First-principles data

[r2SCAN+D4, harmonic] NbHf₃Te₂ (#99): lowest zone-center optical phonon frequency from r2SCAN (imaginary modes shown as negative) = 41 cm⁻¹, ω_max(Γ) (r2SCAN, no LO-TO splitting) = 187 cm⁻¹, softest cell-doubling zone-boundary phonon in r2SCAN (imaginary frequencies given as negative) = -56 cm⁻¹, frequency of the leading phonon instability in r²SCAN (negative, 0 if no mode is unstable) = -56 cm⁻¹, highest phonon frequency calculated with r2SCAN = 187 cm⁻¹
[r²SCAN] KHg2 (I41/amd): total magnetic moment per atom = 0.00 Bohr magnetons per atom
[HSE] CaLiSb (#62): computed band gap = 1.17 eV
[r2SCAN+rVV10] chalcopyrite-type ZnGeP₂: ρ_calc = 4.21 g/cm3, formation energy with respect to competing phases = -46 meV per atom, atomisation energy per atom = 3.49 eV atom⁻¹; vs experiment: density 4.17 g/cm³ (chalcopyrite)
[GGA-PBE] ZrNiBi (F-43m): volume = 20.7 Å^3/atom
[GGA-PBE] GaIn₂Os (#136): formation energy = -0.06 eV atom⁻¹
[a test of r2SCAN's magnetic order (no splitting calculated)] Cu₃O₄ (#14): mean altermagnetic spin-splitting energy calculated with the HSE06 hybrid functional = 0.000 eV
[r²SCAN] Ni₃W₂B (#194): formation energy = -0.02 eV atom⁻¹
[r²SCAN] AgRbS (#63): ρ_calc = 4.21 g/cm3, atomisation energy per atom = 2.99 eV atom⁻¹
[r²SCAN] Li2MnO2 (I4/mmm): maximum local magnetic moment = 4.42 μ_B, saturation magnetization = 0.00 T, ferromagnetic stabilization energy relative to the lowest competing magnetic order = -76 meV per magnetic atom
[r2SCAN+rVV10] BiK₂As (#19): volume = 35.2 Å^3/atom
[r²SCAN] GaIn₄AuNi₂ (#166): shear modulus of elasticity = 35 GPa, E = 94 GPa